First-principles data

compound; symmetry; theory; result
Ca2Ir2ZnIn3; Cm; r2SCAN meta-GGA; ρλ along the worst axis 45.0 ×10⁻¹⁶ Ω m²
AgTe2F9; P-1, No. 2; r2SCAN meta-GGA; energy spacing of the two uppermost valence bands 0.00 eV
Sc3PdPt2In3; P-62m; r2SCAN meta-GGA; "unscreened free-carrier plasma energy ħω_p 3.88 eV; lowest of the three principal unscreened plasma energies 2.92 eV; lowest plasmon energy ħω_pl 11.86 eV; solar absorptance α_s (opaque) 45 %; fraction of daylight transmitted by a 10-nm-thick film 22 %; spectral width of the indefinite-permittivity range 0.00 eV"
Ca2PtGe2; P4/mbm; r2SCAN meta-GGA; "λ_dip (reflectance) 620 nm; reflectivity at the dip 41 %"
SrNiPtGe2; I-4m2, No. 119; r2SCAN meta-GGA; "d_NN(Ni–Ge) 2.45 angstrom; d_NN(Pt–Ge) 2.45 angstrom; d_NN(Sr–Ge) 3.32 angstrom"
K2LaBr5; Pnma, No. 62; r2SCAN+rVV10; "mean atoms-in-molecules (AIM) charge on K 0.85 e; mean atoms-in-molecules (AIM) charge on La 2.02 e; mean atoms-in-molecules (AIM) charge on Br -0.74 e"
LaPd2Cu3; Cmmm, No. 65; r2SCAN meta-GGA; "Re ε_r at 633 nm wavelength -5.0; imaginary part of the dielectric function at 633 nm 24"
RhPdPtSn; Pmmm; r2SCAN meta-GGA; DOS at E_F with SOC 0.83 per eV per atom
ThCuPO; P4/nmm, No. 129; r2SCAN meta-GGA; "L* 71; colour parameter a* 0.00; colour coordinate b* -2; colour coordinate C* (CIELAB) 2"
Ti3Ni4Ga; P4/mmm, No. 123; r2SCAN meta-GGA; "imaginary dielectric function ε_2 (interband only) at 0.5 eV 82; imaginary dielectric function ε_2 (interband only) at 0.75 eV 40; imaginary dielectric function ε_2 (interband only) at 1 eV 27; imaginary dielectric function ε_2 (interband only) at 1.25 eV 15; imaginary dielectric function ε_2 (interband only) at 1.5 eV 12; imaginary dielectric function ε_2 (interband only) at 2 eV 15"
La8Ir3PdAu4; R-3m; r2SCAN meta-GGA; "modulus of rigidity (G) 25.0 GPa; elastic modulus 66.4 GPa; Poisson's ratio σ 0.33; crystallographic density D_x 9.52 g/cc; B 64.6 GPa; universal anisotropic index 0.87"
CsLaTeCl2; Cmcm, No. 63; r2SCAN+rVV10; electron band mass 0.44 m_e
Y2NiIr4Si3; P-4m2, No. 115; r2SCAN meta-GGA; "DOS at E_F with SOC 0.54 per eV per atom; cohesive energy including spin-orbit coupling 6.22 eV atom⁻¹"
NiAlP; F-43m, No. 216; r2SCAN meta-GGA; "ratio of absorption cross-section to particle volume for a small sphere suspended in water at wavelengths of 400 to 700 nm 5.9 μm²/μm³; ratio of absorption cross-section to particle volume for a small sphere suspended in water at wavelengths of 700 to 1350 nm 3.4 μm²/μm³"
Tl4PaS4; C2/m, No. 12; r2SCAN+rVV10; electron band mass 1.10 m_e
MgPtZn; Amm2; r2SCAN meta-GGA; "unscreened free-carrier plasma energy ħω_p 5.96 eV; lowest of the three principal unscreened plasma energies 5.10 eV; lowest plasmon energy ħω_pl 15.03 eV; −Re(ε)/Im(ε) at a wavelength of 633 nm 0.66; solar absorptance α_s (opaque) 32 %; fraction of daylight transmitted by a 10-nm-thick film 29 %"